When a 5-atom Sb cluster on TiN(111) capped by 1 ML F occupying the N sites of the following layer (most favorable stacked or standing-up configuration) is calculated with r²SCAN+rVV10 (remark: an idealized termination), the shortest Sb-Sb bond length in the cluster is 2.80 Å, the d_min(F_surf) is 3.39 Å, the Bader net charge on the supported cluster (positive = electron-deficient) is 0.10 e, the μ_spin(cluster), Hirshfeld is 1.0 μB and the energy to detach the cluster from the support with its shape held frozen (positive if bound) is 0.58 eV.
When the Sb_3 cluster on α-cristobalite SiO₂(101) (2.4 OSiMe3/nm², 2.4 OH/nm²) (most favorable stacked or standing-up configuration) is calculated with r²SCAN+rVV10 (remark: may include a change of the surface itself; an atom lies within the surface), the shortest Sb-Sb bond length in the cluster is 2.71 Å, the d_min(H_surf) is 3.00 Å, the Bader net charge on the supported cluster (positive = electron-deficient) is 0.10 e, the μ_spin(cluster), Hirshfeld is 0.9 μB and the energy to detach the cluster from the support with its shape held frozen (positive if bound) is 0.48 eV.
When a cluster of 3 Sb atoms on the bare RuO₂(110) surface (most stable isomer lying flat on the surface) is calculated with PBEsol (remark: the slab's magnetism may be an artefact), the shortest Sb-Sb bond length in the cluster is 2.95 Å, the d_min(O_surf) is 2.03 Å, the Bader net charge on the supported cluster (positive = electron-deficient) is 2.30 e, the μ_spin(cluster), Hirshfeld is 0.0 μB and the energy to detach the cluster from the support with its shape held frozen (positive if bound) is 5.53 eV.
When Sb_4/hydroxylated α-Al₂O₃(0001) with 15.3 μ-OH per nm² (most stable isomer lying flat on the surface) is calculated with r²SCAN+rVV10 (remark: the flat form isn't level), the shortest Sb-Sb bond length in the cluster is 2.77 Å, the d_min(O_surf) is 2.89 Å, the Bader net charge on the supported cluster (positive = electron-deficient) is 0.05 e, the μ_spin(cluster), Hirshfeld is 0.1 μB and the energy to detach the cluster from the support with its shape held frozen (positive if bound) is 0.77 eV.
When 4-atom Sb cluster on the clean buckled-dimer Si(100)-p(2×2) surface (most favorable stacked or standing-up configuration) is calculated with r²SCAN+rVV10, the shortest Sb-Sb bond length in the cluster is 2.85 Å, the d_min(Si_surf) is 2.59 Å, the μ_spin(cluster), Hirshfeld is 0.0 μB and the energy to detach the cluster from the support with its shape held frozen (positive if bound) is 6.96 eV.
We ran r²SCAN+rVV10 on a 3-atom Sb cluster on bare Ge(100), with buckled dimers (p(2×2)) (lowest heaped or upright form) and found that its shortest Sb-Sb bond length in the cluster is 2.81 Å, its d_min(Ge_surf) is 2.72 Å, its Bader net charge on the supported cluster (positive = electron-deficient) is 0.16 e, its μ_spin(cluster), Hirshfeld is 0.8 μB and its energy to detach the cluster from the support with its shape held frozen (positive if bound) is 4.63 eV.
When a 2-atom Sb cluster on Mo(110), with half a layer of O in threefold hollows (2×1) (lowest form found, including any reaction with the surface) is calculated with r²SCAN+rVV10 (remark: it reacts with the surface, and a lower structure may well be missing), the shortest Sb-Sb bond length in the cluster is 3.40 Å, the d_min(Mo_surf) is 2.71 Å, the Bader net charge on the supported cluster (positive = electron-deficient) is -0.31 e, the μ_spin(cluster), Hirshfeld is 0.0 μB and the energy to detach the cluster from the support with its shape held frozen (positive if bound) is 6.07 eV.